Computed values

Task: estimate the rev-vdW-DF2 result for the band of the antisymmetric C-H stretch of CH3 bonded to N (the lower in wavenumber of 2 such; one mode per cell) at the reacting site after the step O-HfCl3* + MeNH2 → O-HfCl2(NHMe)* + HCl (earlier: HfCl4 binds at O-H and loses Cl as HCl) on SiO2(101) (α-cristobalite, 4.9 single silanols/nm²) (in-plane cell area of 1.6 nm²) (remark: the product may have lower forms).
Answer: mean length of the stretching bonds 1.103 Å